Crystal	Method	Height of Ir above the clean surface's top atoms [Å]	Displacement of Ir from the lattice site [Å]	Distance from Ir to the nearest Si [Å]	Distance from Ir to the nearest Mo [Å]	Bader charge of Ir [e]	Largest displacement of a host atom [Å]
Mo<sub>3</sub>Si(110) slab with one Ir atom substituted at the Mo site 2.4 Å below its Si-terminated surface	rev-vdW-DF2	-2.41	0.06	2.47	2.55	-1.14	0.19